Computed values

AgI (Fm-3m) by r2SCAN+rVV10 → relative total energy of the zincblende (ZB) structure 10 meV per atom